With r²SCAN+rVV10, we obtain for I4/mmm ZrH2(101) on I4mm Pb2ZrTiO6(110) [perovskite (100)] (remark: this method failed a lab check: work of separation) a separation work of 1.69 J/m². Calculations on C49 ZrSi2(010) covered by orthorhombic PdSi(011) with r²SCAN+rVV10 yield a separation work of 2.82 J/m², a shortest interatomic distance across the interface of 2.44 Å and a contact potential difference Φ(PdSi) − Φ(ZrSi2) of 0.69 eV. Calculations on F-43m SiGe(110) on P-4m2 AlInP2(100) [zincblende (110)], fit 3 with r²SCAN+rVV10 yield a separation work of 1.78 J/m², a shortest interatomic distance across the interface of 2.29 Å and an interface dipole Δ of 0.23 eV. Calculations on P63/mmc InSe(0001) on I41/amd YVO4(100) with r²SCAN+rVV10 yield a separation work of 0.28 J/m², a shortest interatomic distance across the interface of 3.07 Å and an interface dipole Δ of 0.07 eV. With r²SCAN+rVV10, we obtain for tetragonal Zr3GeO8(101) covered by cubic ScPt(110) (remark: this method failed a lab check: work of separation) a separation work of 2.63 J/m². With r²SCAN+rVV10, we obtain for monoclinic CuAl(10-1) covered by trigonal SiTe2(01-11) a separation work of 0.83 J/m², a shortest interatomic distance across the interface of 2.38 Å and a contact potential difference Φ(SiTe2) − Φ(CuAl) of -0.07 eV. Calculations on orthorhombic Ag2SO4(011) covered by cubic SrZrO3(110) with r²SCAN+rVV10 yield a separation work of 1.30 J/m², a shortest interatomic distance across the interface of 2.27 Å and an interface dipole Δ of 0.51 eV. Calculations on defect chalcopyrite ZnIn2Se4(100) covered by cubic BeSe(100) with r²SCAN+rVV10 yield a separation work of 1.08 J/m², a shortest interatomic distance across the interface of 2.15 Å and an interface dipole Δ of 0.75 eV. With r²SCAN+rVV10, we obtain for P6/mmm AlB2(0001) on P6/mmm YSi2(10-11) a separation work of 1.89 J/m², a shortest interatomic distance across the interface of 2.02 Å and a contact potential difference Φ(AlB2) − Φ(YSi2) of 1.40 eV. With r²SCAN+rVV10, we obtain for L12 CuAu3(100) covered by rutile IrO2(110) a separation work of 2.19 J/m², a shortest interatomic distance across the interface of 1.86 Å and a contact potential difference Φ(IrO2) − Φ(CuAu3) of 1.08 eV. With r²SCAN+rVV10, we obtain for orthorhombic CrB(111) covered by hexagonal NiSb(10-10) a separation work of 1.78 J/m², a shortest interatomic distance across the interface of 1.95 Å and a contact potential difference Φ(NiSb) − Φ(CrB) of -0.36 eV. Calculations on monoclinic Ga2Se3(010) covered by tetragonal BaSrTi2O6(100) [perovskite (110)] with r²SCAN+rVV10 yield a separation work of 0.74 J/m², a shortest interatomic distance across the interface of 1.90 Å and an interface dipole Δ of -1.43 eV. With r²SCAN+rVV10, we obtain for fluorite-structured PbF2(110) with a Rh(111) overlayer (remark: this method failed a lab check: a work of adhesion's change between two substrates) an ideal work of separation (W_sep) of 0.73 J/m², a metal–substrate work of adhesion W_a (not exceeding 2σ_metal) of 0.73 J/m² and an angle of contact of 137 degrees. With r²SCAN+rVV10, we obtain for monoclinic In6S7(001) covered by bcc Li(110) (remark: this method failed a lab check: work of separation) a separation work of 1.82 J/m². Calculations on Fm-3m TiN(100) on P63/mmc WSe2(0001) with r²SCAN+rVV10 (remark: this method failed a lab check: work of separation) yield a separation work of 0.70 J/m². With r²SCAN+rVV10, we obtain for AlB2-type YSi2(10-10) covered by orthorhombic CrB(111) a separation work of 3.00 J/m², a shortest interatomic distance across the interface of 1.99 Å and a contact potential difference Φ(CrB) − Φ(YSi2) of 0.56 eV. Calculations on cubic Ir3Ge7(110) covered by antiperovskite Ti3InN(110) with r²SCAN+rVV10 yield a separation work of 3.91 J/m², a shortest interatomic distance across the interface of 2.52 Å and a contact potential difference Φ(Ti3InN) − Φ(Ir3Ge7) of -1.31 eV. With r²SCAN+rVV10, we obtain for cubic Dy2O3(110) covered by orthorhombic VB(010) (remark: this method failed a lab check: work of separation) a separation work of 1.95 J/m². Calculations on P63/mmc C(0001) on Pm-3m CsPbF3(110) with r²SCAN+rVV10 (remark: this method failed a lab check: work of separation) yield a separation work of 0.24 J/m². Calculations on body-centered tetragonal In(110) covered by C15 ScNi2(100) with r²SCAN+rVV10 yield a separation work of 2.69 J/m², a shortest interatomic distance across the interface of 2.55 Å and a contact potential difference Φ(ScNi2) − Φ(In) of 0.28 eV. Calculations on cubic TiW(110) [bcc (110)] covered by tetragonal Ta2B(101) with r²SCAN+rVV10 yield a separation work of 4.93 J/m², a shortest interatomic distance across the interface of 2.32 Å and a contact potential difference Φ(Ta2B) − Φ(TiW) of -0.97 eV. Calculations on Pm-3n Nb3Sn(111) on P63/mmc C(0001) with r²SCAN+rVV10 yield a separation work of 1.10 J/m², a shortest interatomic distance across the interface of 2.36 Å and a contact potential difference Φ(Nb3Sn) − Φ(C) of -0.57 eV. With r²SCAN+rVV10, we obtain for hexagonal Ba4Ta2O9(10-12) covered by tetragonal MgF2(110) a separation work of 0.76 J/m², a shortest interatomic distance across the interface of 1.94 Å and an interface dipole Δ of 1.16 eV. Calculations on rhombohedral InSe(0001) covered by cubic AlP(111)A with r²SCAN+rVV10 yield a separation work of 0.60 J/m², a shortest interatomic distance across the interface of 2.22 Å and an interface dipole Δ of -0.23 eV.